- diamond (carbon), substitutional mercury (Hg_C), charge +1, spin 3/2, about Td symmetry, nucleus: C with 3 C at 1.49 Å and 1 Hg at 1.94 Å, with the most spin, mean of 4 alike: PBEsol on HSE06 geometries isotropic ¹³C hyperfine coupling a 9.84 MHz, axial ¹³C hyperfine coupling b (A∥ = a + 2b) 14.4 MHz, net spin on the atom (in its Voronoi cell) 0.365 electrons
- zinc-blende silicon carbide, copper-for-silicon substitution (Cu_Si), 3C polytype, charge +1, spin 1, about C3v symmetry, nucleus: C with 4 Si at 1.88 to 1.89 Å, 4.76 Å from the atom with the most spin, mean of 6 alike: r2SCAN on HSE06 geometries (remark: in a test radical the isotropic part was over 25% off the all-electron value) isotropic ¹³C hyperfine coupling a 6.82 MHz, axial ¹³C hyperfine coupling b (A∥ = a + 2b) 2.30 MHz